Calculated properties

We ran DFT (r2SCAN) on CuVTi (Cmmm, #65) (at the lattice parameters of HfTiCu) (remark: doubtful) and found that its B_0 is 50 GPa.
We ran PET-OMAD-S (machine-learned potential) on SrLaNaSTe2 (Cmcm) and found that its B_0 is 36 GPa.
When ordered Al0.2Sc0.8N (I4/m, #87) is calculated with DFT (r2SCAN), the B_0 is 219 GPa.
We ran rev-vdW-DF2 on RhSeBr (P3m1, #156) and found that its B_0 is 36 GPa.
We ran DFT (LDA) on YCaPTe (R3m, #160) and found that its B_0 is 65 GPa.
When MgAg2ZrSe4 (I-4) (on the lattice of MgAg2TiSe4) is calculated with hybrid DFT (HSE06), the B_0 is 59 GPa.
When Ru4AgGa5 (P4/mmm) is calculated with PET-MAD-S 1.6 (machine-learned potential), the B_0 is 154 GPa.
We ran DFT (r2SCAN) on HfMn2P2 (I4/mmm) and found that its B_0 is 220 GPa.
We ran SevenNet-l3i5 (machine-learned potential) on ordered GeS0.25Se0.25Te0.5 (P4/mmm, #123) and found that its B_0 is 53 GPa.
When InCoZrMg (F-43m, #216) (at the lattice parameters of MgZrIrIn) is calculated with SevenNet-0 (machine-learned potential), the B_0 is 90 GPa.
We ran rVV10 on C20H28I2O4 (P21/c) and found that its B_0 is 11 GPa.
We ran PET-OMat-S (machine-learned potential) on V2Te (C2/m, #12) and found that its B_0 is 93 GPa.
We ran MACE-MPA-0 (machine-learned potential) on CuCo5MoTa (P4/mmm, #123) and found that its B_0 is 228 GPa.
We ran DFT (r2SCAN) on MgGaInO4 (R3m, #160) and found that its B_0 is 169 GPa.
When BeCu2GeTe4 (I-4) is calculated with PET-OMAD-S+D3(BJ) (machine-learned potential), the B_0 is 63 GPa.
We ran DFT-PBEsol on LaCoAs (I41md) (on the lattice of LaPtAs) and found that its B_0 is 54 GPa.
When Pt3Pd3W2 (C222, #21) is calculated with PET-OMat-S (machine-learned potential), the B_0 is 250 GPa.
We ran SevenNet-0 (machine-learned potential) on HgCu4S5 (I-4) and found that its B_0 is 77 GPa.
We ran DFT (r2SCAN) on Al7PAs4Sb2 (R3m, #160) and found that its B_0 is 70 GPa.
We ran DFT-PBEsol on Al3Rh2Fe (P4/mmm, #123) and found that its B_0 is 207 GPa.
We ran DFT-PBEsol on Li3TaSe4 (I-42m) and found that its B_0 is 26 GPa.
When Pd6BBi2 (Fm-3m, #225) is calculated with DFT-PBEsol, the B_0 is 146 GPa.
We ran PET-OMat-S (machine-learned potential) on HfTi3N2 (P4mm) and found that its B_0 is 172 GPa.
We ran MACE-MPA-0 (machine-learned potential) on PbSi6CGe6 (R3m, #160) and found that its B_0 is 71 GPa.